Computed values

crystal  case  functional  remark  q_F from Bader charge analysis, averaged over added F with 1 Al in the first coordination shell [e]  mean bonded F-Al interatomic distance, added F attached to 1 Al [Å]
rearranged form of fluorinated α-Al2O3(1-102), with terminal F and bridging F, after adsorbing 1.6 HF per nm²  1.22 nm² cell  r2SCAN+rVV10  a rebuilt layer, which a real surface needn't reach  -0.87  1.629